## a-HfO2 with a surface OH coverage of 6.7 per nm², reaction C3H9Si* + H2O → C3H10OSi + H* at a full inhibitor layer of (diethylamino)trimethylsilane (bound by SiMe3(NEt2) + H* → SiC3H9* + C4H11N; 2.5 per nm²), 1.19 nm² cell, gas at 10 Pa
transition-state theory on r²SCAN+rVV10 results
remark: this method missed its lab check on layers' densities and losses; one patch of a glass that a learned potential made; the loss may only thin the layer; with estimated vibrations
common logarithm of the net per-site reaction rate in s⁻¹ at 150 °C, competition from other reactions ignored: -13.7
common logarithm of the net per-site reaction rate in s⁻¹ at 250 °C, competition from other reactions ignored: -11.0
common logarithm of the net per-site reaction rate in s⁻¹ at 350 °C, competition from other reactions ignored: -9.1
common logarithm of the net per-site reaction rate in s⁻¹ at 450 °C, competition from other reactions ignored: -7.7

## free-standing (110) film of 7 cation layers cut from zinc blende (F-43m) GaN, indexed on a 4.5 × 4.5 × 4.5 Å cell, bare
one-shot HSE06 on r²SCAN+rVV10 orbitals and geometries results
remark: not checked against measurements; the k-mesh can miss a band edge
mean IE of the two faces: 6.60 eV
mean electron affinity of the two faces: 3.80 eV
calculated band gap Eg (counting any surface states): 2.79 eV

## Au [Fm-3m], cleavage on the (100) plane, cut between atomic planes 2.06 Å apart
r2SCAN results
energy per unit area to pull the two half-crystals rigidly apart by 0.15 Å: 0.070 J/m²
energy per unit area to pull the two half-crystals rigidly apart by 0.3 Å: 0.234 J/m²
energy per unit area to pull the two half-crystals rigidly apart by 0.45 Å: 0.441 J/m²
energy per unit area to pull the two half-crystals rigidly apart by 0.53 Å: 0.558 J/m²
energy per unit area to pull the two half-crystals rigidly apart by 0.6 Å: 0.660 J/m²
energy per unit area to pull the two half-crystals rigidly apart by 0.8 Å: 0.938 J/m²

## surface reaction MoBr4_ads → MoBr3_ads + Br_ads on Mo(110) with 5.3 × 10¹⁴ cm⁻² of preadsorbed Br, 1.12 nm² cell
harmonic transition-state theory on RPBE//rev-vdW-DF2 results
remark: the barrier may be too high, as the path starts above the reactants' lowest state; no saddle, and the path may rise further
log10 γ (reaction probability per gas-phase collision with the surface, no blocking by the layer, 300 °C): -5.6

## Ge(100)-(2×1), with one OH and one H on each dimer, and every OH on the same side of the row, reaction O-H* + SiH3(NiPr2) → O-SiH3* + HNiPr2 (first ligand exchange), 1.28 nm² cell
RPBE//r²SCAN+rVV10 results
remark: not checked against measurements; includes a rearrangement after desorption; the by-product is still bonded
desorption energy E_des (gaseous product): -1.21 eV

## amorphous InGaZnO4 generated with a cooling rate of 3 K/ps, O atom (bonded to 1 In, 2 Ga and 1 Zn; 3.78 Å from the defect) at an O vacancy holding two H (charge +2; as one H on metal and a hydroxyl; the missing O was bonded to 3 Ga; nearest metals Ga at 1.6 Å, Ga at 2.1 Å, Ga at 2.7 Å, Ga at 2.9 Å and In at 3.4 Å)
r2SCAN results
remark: such values missed their lab check; a learned potential made the glass; includes a lasting rearrangement of the glass
¹⁷O C_Q: -2.90 MHz
asymmetry parameter of the nuclear quadrupole interaction: 0.52

## amorphous indium gallium zinc oxide with an atomic ratio of In:Ga:Zn = 2:1:3, In atom (bonded to 5 O at 2.11 to 2.21 Å), defect-free, quenched sample 2
LAK on r²SCAN geometries results
remark: such values missed their lab check, which had only other elements; a learned potential made the glass
¹¹⁵In quadrupole coupling C_Q (eQV_zz/h): -111 MHz

## interstitial O in amorphous In-Ga-Zn-O with an In:Ga:Zn atomic ratio of 1:2:1, at a site where it rests at charge 0 as a peroxide ion, with O bonded to Zn at 2.03 Å, In at 2.17 Å, and O bonded to In at 2.18 Å, In at 2.25 Å, In at 2.52 Å
DD-PBE0 results
remark: a learned potential made the glass; not checked against measurements, and a related check on crystals missed; a single hole may be bound too weakly; one site in one model
transition level ε(−1/0) measured down from the CBM: 1.69 eV
transition level ε(−2/−1) measured down from the CBM: 2.11 eV
transition level ε(−1/0) measured from the VBM: 2.11 eV
transition level ε(−2/−1) measured from the VBM: 1.69 eV

## amorphous In-Ga-O with In:Ga = 3:1, Ga atom (neighbours O at 1.91, 1.91, 1.92 and 1.93 Å; H at 1.68 Å; nearest metal Ga at 3.21 Å; 1.68 Å from the defect) at interstitial H (charge -1; as H on metal; nearest metals Ga at 1.7 Å, In at 1.7 Å, Ga at 2.6 Å, In at 2.9 Å and In at 3.4 Å)
HSE06 on r²SCAN geometries results
remark: such values missed their lab check; a learned potential made the glass; usually not the lowest form at this charge; includes a lasting rearrangement of the glass
⁷¹Ga quadrupolar coupling constant C_Q: 15.9 MHz
asymmetry parameter of the nuclear quadrupole interaction: 0.22

## alpha-quartz SiO2 [P3221], B on Si's site next to Sn on Si's site, charge 0, spin 1/2, about C1 symmetry, nucleus: Si with 4 O at 1.60 to 1.65 Å, 3.11 Å from the atom with the most spin
r²SCAN on HSE06 geometries results
remark: the isotropic part lacks core polarization
isotropic hyperfine constant a(²⁹Si): 17.2 MHz
anisotropic ²⁹Si hyperfine constant b (A∥ = a + 2b): -0.55 MHz

## 2H-MoSe2 (P63/mmc) with Nb on 12.5% of the Mo sites (2.0×10²¹ cm⁻³), bulk layered crystal, periodic array of neutral dopants, at the undoped r2SCAN+rVV10 lattice, no spin-orbit coupling
r²SCAN on r²SCAN+rVV10 geometries results
remark: the same calculation in HSE06 missed its lab check
calculated Eg(doped) − Eg(undoped), taken between host-like band edges: -0.084 eV

## gas-phase ion-pair formation e⁻ + IrCp(CO)(PF3) → Ir(CO)(PF3)⁺ + Cp⁻ + e⁻
ωB97M-V//ωB97X-D3(BJ) results
remark: not checked against measurements
thermochemical threshold at 0 K: 10.64 eV

## the reaction AlH2(Me-amd)* → AlH2* + Me-amd* on Rh(111), Me-amd: N,N'-dimethylacetamidinate
r²SCAN+rVV10//rev-vdW-DF2 results
remark: this method puts whole depositions too far uphill; a bond is so stretched that an adsorbate may be little more than its pieces; the slab's lower magnetic state isn't used
ΔrE for separately adsorbed species: 0.62 eV

## silicon nitride wet-etch step in which H2O cleaves the Si-N bond of the model cluster Si(OH)3-NHSiH3 in aqueous solution, 3 further explicit waters, in pure water, an alternative to the lowest path found, associative path
ωB97M-V/C-PCM//B3LYP-D4 results
remark: this method missed its lab check; ωB97M-V's Si-N barriers are far below those from measured etch rates
free energy of activation ΔG_act (25 °C, max. rise from reactants or any prior minimum): 95.7 kJ mol⁻¹

## monoclinic ZrO2 [P21/c], Si dopant on a Zr site (SiZr), net spin 1 μB at charge +1 and 0 μB at charge 0, in a metastable form at charge +1
r2SCAN results
mass-weighted structural difference ΔQ = (Σ mi ΔR_i²)^½ between charge states +1 and 0: 2.36 amu^½ Å
max. atomic displacement, +1/0: 0.16 angstrom

## reaction between H2O2 and Ga(OH)2(NHGa(OH)2(H2O))(H2O) in water yielding Ga(OH)2(OOH)(H2O) and Ga(OH)2(NH2)(H2O), undissociated molecules at 1 mol/L in pure water, no explicit solvent
LC-ωPBE-D3(BJ)/SMD//B3LYP-D4 results
remark: checked against only a few measurements
Gibbs free energy of reaction at 25 °C: 2.0 kJ mol⁻¹

## the gas-phase dissociative electron attachment e⁻ + MoF2Cl → MoF2⁻ + Cl
B2GP-PLYP-D3(BJ)//ωB97X-D3(BJ) results
remark: not checked against measurements; a ground state's spin is unsure
thermochemical threshold at 0 K: 2.80 eV

## N2H4 binding to [Ga(H2O)6]³⁺ in water (giving [Ga(N2H5)(OH)(H2O)4]³⁺ + H2O), ligand, in any protonation state: hydrazine
ωB97M-V/SMD//B3LYP-D4 with no outer waters results
remark: this method missed its lab check; the method's mean absolute error on like measurements is 8.1 log units
base-10 logarithm of the binding constant K at 25 °C: 7.0
standard Gibbs free energy of reaction at 25 °C: -39.7 kJ mol⁻¹

## clean Si-Co-Si trilayer-terminated CoSi2(111), surface Si atom (bonded to 3 Co and 2 Si, and to Al of the adsorbate; level with the adsorbate-free surface's top heavy atom; one of 3 alike) beside reacted AlHMe2 (split into CH3Al (on Co and Si), H (on Co and Si) and CH3 (on Si)), coverage 0.91 per nm²
PBEsol ΔSCF on r²SCAN+rVV10 geometries results
remark: its lab check passed, but had no case like this; other products may be lower
Si 2p3/2 XPS peak position on a Fermi-referenced binding-energy scale calibrated with one measured line: 98.98 eV
ΔBE(Si 2p3/2) vs. the substrate peak: -0.60 eV

## clean α-Al2O3(0001), surface O atom (bonded to 2 Al, and to W of the adsorbate; 0.6 Å above the adsorbate-free surface's top heavy atom) beside intact adsorbed WF6, coverage 0.73 per nm²
r²SCAN ΔSCF on r²SCAN+rVV10 geometries results
remark: its lab check passed, but had no case like this; partly dissociated, with a bond stretched by over 18%; at best metastable, as a reacted form is lower; a bond of the surface opens
initial-state part of BE(O 1s) − BE(substrate O 1s): 2.31 eV

## elementary step CH2CHCHCH2O* + * → CH2CHCHCH2* + O* on Ru(0001)
RPBE//rev-vdW-DF2 results
remark: not checked against measurements
ΔrE for separately adsorbed species: -0.84 eV

## gas-phase reaction WO2(OMe)2 → WO2(OMe) + OMe
PBE0-D3(BJ) results
remark: not checked against measurements
bond dissociation enthalpy at 298 K: 428.2 kJ mol⁻¹
entropy of reaction at 298 K and 1 bar: 179 J/(mol K)

## the gas-phase dissociative electron attachment e⁻ + FeF(CO) → Fe(CO) + F⁻
r²SCAN-D4//ωB97X-D3(BJ) results
remark: not checked against measurements; a ground state's spin is unsure
thermochemical threshold at 0 K: 2.47 eV

## gas-phase ion-pair formation e⁻ + ZnH(tBu) → Zn(tBu)⁺ + H⁻ + e⁻
PBE0-D3(BJ)//ωB97X-D3(BJ) results
remark: not checked against measurements
thermochemical threshold at 0 K: 9.00 eV